Calculated properties

At the r2SCAN+U level, CoO$_6$Se$_2$Zn in P2$_1$/c shows a volumetric mass density of 5.50 g/cm3. At the r²SCAN level, the Ta-Ni compound TaNi$_3$ in I4/mmm shows a volumetric mass density of 12.32 g/cm3, an E$_{compound}$ − E$_{competing}$ phases of 29 meV atom⁻¹, a cohesive energy (E$_{coh}$) of 5.79 eV/atom and a density of states at the Fermi energy of 0.28 per eV per atom. According to r2SCAN+rVV10, the Mn-Ti-Sn compound Mn$_2$TiSn in Fm-3m has a volumetric mass density of 7.18 g/cm3, an E$_{compound}$ − E$_{competing}$ phases of -43 meV atom⁻¹, a cohesive energy (E$_{coh}$) of 4.08 eV/atom and a density of states at the Fermi energy of 0.62 per eV per atom. At the r²SCAN level, CaEuO$_2$ (calcium europium oxide) in R-3m shows a volumetric mass density of 6.20 g/cm3, an E$_{compound}$ − E$_{competing}$ phases of 37 meV atom⁻¹, a cohesive energy (E$_{coh}$) of 5.57 eV/atom and a density of states at the Fermi energy of 0.28 per eV per atom. In experiments on MnWO4 (P2/c), the density is 7.228 g/cm³ (huebnerite, X-ray density). According to r2SCAN+U, hübnerite (manganese tungstate) has a volumetric mass density of 7.23 g/cm3 and an E$_{compound}$ − E$_{competing}$ phases of -96 meV atom⁻¹. At the r²SCAN level, Ba$_2$LaBiO$_6$ (barium lanthanum bismuth oxide) in Fm-3m shows a volumetric mass density of 6.90 g/cm3, an E$_{compound}$ − E$_{competing}$ phases of 29 meV atom⁻¹ and a cohesive energy (E$_{coh}$) of 5.30 eV/atom. According to r²SCAN, RbNi$_2$N (rubidium nickel nitride) in Fd-3m has a volumetric mass density of 4.94 g/cm3, an E$_{compound}$ − E$_{competing}$ phases of 121 meV atom⁻¹, a cohesive energy (E$_{coh}$) of 3.66 eV/atom and a density of states at the Fermi energy of 0.27 per eV per atom. At the r²SCAN level, RaThBr6 in C2/c shows a volumetric mass density of 4.86 g/cm3, an E$_{compound}$ − E$_{competing}$ phases of 24 meV atom⁻¹ and a cohesive energy (E$_{coh}$) of 4.08 eV/atom.